Calculated properties

* Na2ZnBr4 [Pnma]: r2SCANh magnetic moment 0.00 μB per atom
* orthorhombic YMg$_{2}$Pt [Cmcm, no. 63], (001)-oriented surface: r2SCAN meta-GGA surface energy 0.99 J/m²
* monoclinic NaV$_{3}$O$_{8}$ (sodium trivanadate) [P2$_{1}$/m, no. 11]: r2SCAN+U formation energy -2.35 eV per atom
* TiAl3-type Pd$_{3}$Tl [I4/mmm, no. 139], (213)-oriented surface: r2SCAN meta-GGA work function 4.54 eV
* Pb3O4 [P42/mbc], interstitial F: the study of a defect (r2SCAN, against HSE06's band edges) defect's formation energy in mid-gap, under the growth that favours it 0.86 eV, interstitial's formation energy in mid-gap, from its element -2.10 eV
* monoclinic Bi$_{2}$Ge$_{2}$O$_{7}$ [C2/m, no. 12]: HSE06 with spin-orbit coupling where it matters, over all directions electron effective mass 0.57 electron masses
* orthorhombic Ba$_{2}$ZnSb$_{2}$ [Ibam, no. 72], vacant Sb site: the study of a defect in HSE06 (with r2SCAN+rVV10's lattice and size correction) distance of the Sb vacancy's deepest level from a band edge, by HSE06 0.11 eV
* AgSbS [Pnma], (201) surface: r2SCAN meta-GGA surface energy 0.31 J/m²
* ZnInPS [R3m]: r2SCAN meta-GGA density 4.40 g/cm³, energy above competing phases 67 meV/atom, cohesive energy 3.17 eV/atom
* triclinic CuV$_{2}$O$_{6}$ (copper(II) metavanadate) [P-1, no. 2]: r2SCAN meta-GGA volume 12.3 Å³ per atom
* orthorhombic Sc$_{4}$PS$_{2}$ [Cmcm, no. 63], (011)-oriented surface: r2SCAN+rVV10 work function 3.26 eV
* NbFe3Ni12 [Im-3m]: r2SCAN meta-GGA magnetic moment 0.97 μB per atom